Computed values

* monoclinic Rb4In4Po3Te (Cm): r2SCAN mixing enthalpy with respect to Cmcm RbInPo and Cmcm RbInTe 1.236 meV per atom